{"formula": "InSc2YN4 (100) surface", "sg": "I4/mmm", "case": "7.0-Å-thick slab", "xc": "DFT-LDA", "ionisation energy [eV]": 4.11}